First-principles data

| compound | space group | system | observed | functional | remark | result |
|---|---|---|---|---|---|---|
| Pt2Pd6AsP | Cm | - | - | r2SCAN | - | calculated density 12.07 g cm⁻³; mean nearest-neighbour distance 2.417 angstrom; lattice parameter a 7.917 angstrom; length of lattice vector b 7.945 angstrom; lattice parameter c 5.343 angstrom; β (conventional cell) 111.7 degrees |
| MgZn3SeTe3 (0 1 0) | Cm | 4.3 Å film | - | r2SCAN | - | conduction band minimum below the vacuum level 2.8 eV |
| copper tin antimonide CuSnSb | P3m1 | (11-20)-oriented surface, 6.1 Å film | - | LDA | doubtful | average DOS within approximately ±0.2 eV of the Fermi level 0.363 states/eV per atom |
| Ti-Al-Pb compound Ti5AlPb2 | I4/mcm | (1 0 1)-oriented surface, 6.9 Å film | - | r2SCAN | - | specific surface energy 1.6 J/m² |
| barium palladium antimonide BaPd2Sb2 | - | slab model of the (100) surface, about 7 Å thick, with Pt for the outermost Pd | - | PBEsol | - | mean nearest-neighbour distance 2.784 angstrom; separation of the outermost nuclei along the surface normal 4.972 angstrom; distance from a substituent to the closest unsubstituted atom of the slab 2.584 angstrom |
| portlandite (CaH2O2) | - | V_O⁰, 45-atom cell | - | r2SCAN+D3(BJ) | - | average outward relaxation of the first-neighbor shell around the defect -0.941 angstrom; maximum change in position of a host atom 0.941 angstrom |
| rubidium thallium iodide RbTl3I4 | Cmmm | O_i⁰, 32-atom cell | - | HSE06 | - | computed largest spacing between adjacent energy levels near the Fermi level 2.812 eV; computed energy of the lowest unoccupied state relative to the highest occupied state 2.812 eV |
| sodium manganese oxide NaMn3O6 | C2/m | (0 1 0)-oriented surface, 12.6 Å film | - | HSE06 | - | maximum atom-resolved spin moment 3.359 μ_B |
| Ca-Zn-In compound Ca2Zn3In | Cm | - | - | BEEF-vdW | - | average DOS within approximately ±0.4 eV of the Fermi level 0.495 states/eV per atom |
| Ag-Pd-Al compound AgPd5Al9 | R3 | - | - | PBEsol | - | heat of formation -0.7 eV per atom |
| barium copper oxide BaCu3O4 | Cmmm | - | - | SOGGA | doubtful: the moment doesn't fit the electron count, so bands are partly filled on this k-mesh | maximum atom-resolved spin moment 0.231 μ_B |
| Co-Ni-Cu compound CoNiCu | P4/nmm | (1 0 0)-oriented surface, 6.2 Å film | - | HSE06 | doubtful | WF 4.1 eV |
| hafnium zirconium titanium selenide Hf2ZrTiSe8 | C2/m | free-standing 2D crystal, 3 layers | - | HSE06+D3 | - | cleavage energy 0.3 J/m² |
| YNiCu | Pmma | - | - | PBEsol | - | atomic volume 17 A^3/atom |
| NbTi2C3 | P-3m1 | neutral C vacancy (next to 3 Nb and 3 Ti), 24-atom cell | - | PBEsol | - | average DOS within approximately ±0.4 eV of the Fermi level 0.282 states/eV per atom |
| lanthanum palladium germanide LaPdGe2 | Cmcm | (0 0 1)-oriented surface, 8.8 Å film | - | HISS | - | WF 3.9 eV |
| tetragonal CsO2 | - | V_O⁰, 24-atom cell, Cs-rich | - | SevenNet-0 (machine-learned potential) | - | E_f 0.2 eV |
| Ag2PO4 (0 0 1) | Fddd | 8.9 Å film | - | PBEsol | - | mean nearest-neighbour distance 1.707 angstrom; film thickness (nucleus to nucleus) 7.969 angstrom; shortest interatomic distance d_min 1.538 angstrom |
| TiP2S6 | R3 | sheet, 2 layers | - | rVV10 | - | direction-averaged hole mass mh (harmonic mean) 1.727 m0 |
| bridgmanite (MgSiO3) | Pnma | Te_Mg, 1 in 8 | undoped MgSiO3 (enstatite, Pbca): band gap 8.8 eV (300 K, normal-incidence specular reflectance) | PBEsol | doubtful | computed largest spacing between adjacent energy levels near the Fermi level 2.759 eV |
| Cd6S5Te | Cm | - | - | r2SCAN | - | computed largest spacing between adjacent energy levels near the Fermi level 0.904 eV; computed energy of the lowest unoccupied state relative to the highest occupied state 0.904 eV |
| calcium nickel manganese oxide Ca3NiMnO6 | R-3c | - | - | PBEsol | not the ground state | median photon energy of the optical transitions 5.180 eV |
| Sc2TeSe | R3m | S substituting for Te, 1 in 7 | - | PBEsol | - | substitution energy -0.9 eV |
| RbMgAgTe2 | I-4m2 | (100) surface, 11.2 Å film | - | HSE06 | - | specific surface energy 0.4 J/m² |
| strontium cerium gold germanide Sr2CeAu6Ge6 | Fmmm | - | - | PBEsol | - | calculated density 10.36 g cm⁻³; mean nearest-neighbour distance 2.706 angstrom; lattice parameter a 6.329 angstrom; length of lattice vector b 10.35 angstrom; lattice parameter c 18.92 angstrom; average distance from Ce to its 16 nearest neighbors 3.387 angstrom |
| magnesium zinc selenide MgZnSe2 | P3m1 | V_Se⁰ (site 4 of 6), 36-atom cell | - | HSE06+D3(BJ) | - | computed largest spacing between adjacent energy levels near the Fermi level 2.084 eV; computed energy of the lowest unoccupied state relative to the highest occupied state 2.084 eV |
| HfNb7C6Si2 | P3m1 | - | - | HSE06 | - | average DOS within approximately ±0.4 eV of the Fermi level 0.326 states/eV per atom |
| LiLuSTe | P3m1 | - | - | PET-OMAD-S+D3(BJ) (machine-learned potential) | - | atomic volume 24 A^3/atom |
| Zr-V-Cr compound Zr2V3Cr | R-3m | Ta_V, 1 in 12 | - | mBEEF | - | average DOS within approximately ±0.4 eV of the Fermi level 1.345 states/eV per atom |
| Ga5N3P2 | R3m | P_Ga⁰ (site 3 of 5), 30-atom cell, from the pure elements | - | HSE06 | doubtful: it includes the strain energy of another functional's geometry | E_f 1.6 eV |
| lanthanum gold gallium germanide La3AuGa3Ge2 | P-62m | (10-10)-oriented surface, 18.9 Å film | - | HSE06 | - | average DOS within approximately ±0.2 eV of the Fermi level 0.349 states/eV per atom |
| sodium molybdenum oxide Na2MoO4 | Fddd | - | Na2MoO4 (Fd-3m): optical gap 4.57 eV (absorption edge from [F(R)hv]^2 plot, UV-Vis diffuse reflectance) | DSH | - | computed largest spacing between adjacent energy levels near the Fermi level 8.145 eV; computed energy of the lowest unoccupied state relative to the highest occupied state 8.145 eV |